| formula | case | method | remark | result |
|---|---|---|---|---|
| the reaction NiCp2* → Ni(cyclo[CCHCHCHCH])(Cp)* + H* on Ni(111) | - | r2SCAN+rVV10//rev-vdW-DF2 | this method puts whole depositions too far uphill | energy of reaction with all species adsorbed separately -1.97 eV |
| 6-atom Ta cluster on α-cristobalite SiO2(101) with 4.9 F per 100 Å² | - | r2SCAN+rVV10 | this method missed its lab check; reactions weren't searched for, so a lower one may exist | relative energy of the surface-bond-cleaving geometry versus the lowest-lying intact geometry -2.37 eV |
| gas-phase dissociation SiMe2(NC4H8) → SiMe2 + NC4H8 | ligand: pyrrolidino | ωB97M-V//ωB97X-D3(BJ) | not checked against measurements | D_0 2.74 eV |
| Al(CH2CHCH2)I* dissociation into AlI* and CH2CHCH2* on the Al/Rh-terminated RhAl(110) surface | - | r2SCAN+rVV10//rev-vdW-DF2 | this method puts whole depositions too far uphill | energy of reaction with all species adsorbed separately -0.26 eV |
| RuCl(CO)3* + AlH3Cl* → RuHCl(CO)3* + AlH2Cl* on RuAl(100) (Al termination) | - | RPBE//rev-vdW-DF2 | this method puts whole depositions too far uphill | energy of reaction with all species adsorbed separately 0.27 eV |
| first intermediate in the aqueous cleavage of the Si-Si bond of Si(SiH3)2(OH)-SiH3 (a cluster model of silicon) by F⁻ with NH4⁺ | 3 further explicit waters, etchant at 1 mol/L, its parts already together, associative path; at this point: adduct | ωB97M-V/SMD//B3LYP-D4 | - | WBI(Si–Si_leaving) 0.96; partial charge on the central Si from IAO population analysis 0.52 e; q_IAO(leaving Si) 0.37 e; Wiberg index of the Si–F bond just formed 0.16 |
| low-density a-InGaZnO4 (ρ = 4.75 g/cm³) | O atom (neighbours Ga at 1.84 Å (which has 4 O), Zn at 2.02 Å (4 O), In at 2.09 Å (6 O)), pristine structure from quench run 3 | r2SCAN ΔSCF | not checked against measurements; a learned potential made the glass | O 1s core-level binding energy shift relative to the O average in the defect-free film -0.20 eV |
| α-aluminum oxide | Cu_Al, charge -1, spin 1/2, about C1 symmetry, nucleus: O with 4 Al at 1.84 to 2.01 Å, 4.18 Å from the atom with the most spin | HSE06 | - | principal component of A(¹⁷O) with the smallest absolute value -1.67 MHz; oxygen-17 hyperfine interaction tensor eigenvalue with the middle absolute value -1.72 MHz; ¹⁷O principal hyperfine coupling constant (largest in magnitude) -3.70 MHz; core-polarisation term of the isotropic ¹⁷O HFCC 0.41 MHz |